MoW<sub>2</sub>Ta<sub>2</sub> in Fmm2 (uniaxial [001] strain of -1.6%) was studied in MACE-MPA-0 (machine-learned potential), where its energy relative to the unstrained cell equals 3.500 meV/atom and its uniaxial stress, positive in tension equals -4.178 GPa.

Within PET-OMAD-S (machine-learned potential), GeSiO<sub>4</sub> in P6<sub>3</sub> (uniaxial [0001] strain of +3%) is found to have an energy relative to the unstrained cell of 7.932 meV/atom and a uniaxial stress, positive in tension of 5.242 GPa.

MoW<sub>3</sub>O<sub>12</sub> in P4/mmm (+2.4% biaxial strain in (110), no Poisson relaxation) was studied in SevenNet-0 (machine-learned potential), where its energy relative to the unstrained cell equals 24.73 meV/atom and its mean in-plane stress, positive in tension equals 10.92 GPa.

Within GGA-PBE, Al<sub>3</sub>Ni<sub>3</sub>Zr<sub>2</sub>Y in Imm2 (+2.4% biaxial strain in (001), no Poisson relaxation) (remark: doubtful) is found to have an energy relative to the unstrained cell of 15.62 meV/atom.